A Cᵢ center in alpha-quartz SiO₂ (charge +1, spin 1/2, about C1 symmetry, nucleus: O with 2 Si at 1.58 to 1.64 Å, 3.87 Å from the atom with the most spin) was studied in r²SCAN on HSE06 geometries (remark: a lower, rearranged state exists; in a test radical the isotropic part was over 25% off the all-electron value), where its isotropic ¹⁷O hyperfine coupling a equals -13.3 MHz and its axial ¹⁷O hyperfine coupling b (A∥ = a + 2b) equals -5.18 MHz. Within DD-PBE0 on HSE06 geometries, a Niᵢ center in monoclinic HfO₂ (charge +3, spin 1/2, about C1 symmetry, nucleus: O with 1 Ni at 1.83 Å and 3 Hf at 2.18 to 2.22 Å, 1.83 Å from the atom with the most spin, the lower in isotropic coupling's size of 2 such) is found to have an isotropic ¹⁷O hyperfine coupling a of -3.89 MHz, an axial ¹⁷O hyperfine coupling b (A∥ = a + 2b) of 4.23 MHz, a quadrupole coupling eQVzz/h of ¹⁷O of -6.21 MHz and a net spin on the atom (in its Voronoi cell) of -0.018 electrons.